First-principles data

With r2SCAN meta-GGA, we obtain for interstitial N at the coincidence interface of tetragonal MoSi2(110) with TiN(001) (most energetically favourable site, 1 impurity atom per 1.06 nm², cell matching 6:12, misorientation 1.7°, strain on TiN 2.7%/-3.8%) (remark: an idealized interface, with no sites tried inside the TiN) a shortest N-Si distance from the solute of 1.73 Å, a shortest N-Ti distance from the solute of 2.05 Å, a Q$_{Bader}$(N solute) of -2.14 e and an atomic volume of the N solute (Voronoi) of 10.0 Å^3.